Calculated properties

RbTl2CrCl6 (space group P21/c); r2SCAN+U+rVV10; effective electron mass in the b direction: 3.1 m0; m$_{e}$* at 19° from the (100) plane normal: 4.3 m0; electron mass 19° off the c-axis: 5.9 m0
CsBrCl (space group #139); r2SCAN+rVV10; electron mass m* in the basal (ab) plane: 9.7 m0; electron mass parallel to the c-axis: 0.81 m0